Calculated properties

Compound	Symmetry	Case	Theory	Remark	Result
DyAgSn	P63mc	-	r²SCAN	-	net moment 1.62 μB/atom
TlAg2AsS4	I222	(0 1 0) facet, d_slab = 10.1 Å	HSE	doubtful	surface energy 0.14 J/m2
TaLuO4	P21/c	-	HSE	-	calculated widest gap near the Fermi level 5.440 eV; calculated gap between filled and empty levels 5.440 eV
YGe3	Cmcm	-	vdW-DF3-opt1	-	density of states within about 0.2 eV of the Fermi level 0.312 states/eV per atom
Al5Cu2Ni2Ru	-	(110) slab, film thickness ~8 Å, plane indexed on the ordered lattice, Ti replacing the outermost Al atoms	GGA-PBEsol	-	mean distance to the nearest neighbour 2.479 Å; height between the outermost atoms 6.602 Å; distance from a replaced site to the nearest atom of the rest of the film 2.498 Å
HfTiCu	I4mm	(110) surface, 4.3 Å film	HSE	-	density of states within about 0.2 eV of the Fermi level 0.971 states/eV per atom
Ni4La2MgSb3	P-4m2	neutral V_La, 30-atom supercell	r2SCAN+rVV10	-	density of states within about 0.4 eV of the Fermi level 0.579 states/eV per atom
Ru3Ba2O10	P-1	neutral V_O (site 2 of 4), 30 atoms per supercell, pure elements as reference	r²SCAN	-	defect formation energy 0.88 eV
Mo2V7	C2/m	-	GGA-PBEsol	-	calculated band gap 0.00 eV
In4N2PAs	P-42m	neutral V_As, 32-atom supercell	r²SCAN	-	mean outward shift of the defect site's first shell of neighbours -0.322 Å; largest shift of a host atom 0.473 Å
ordered GaAs0.625Sb0.375	Pmm2	Te_As (site 1 of 4), 1 out of 10	r²SCAN	-	lattice constant a 4.180 Å; lattice constant b 8.367 Å; lattice constant c 11.73 Å; mean distance from the doped site to its 4 nearest neighbours 2.729 Å; change in volume per atom 2.816 %
ordered Sb2Se0.5Te2.5	Imm2	-	GGA-PBEsol	without LO-TO splitting	top optical phonon 141 cm-1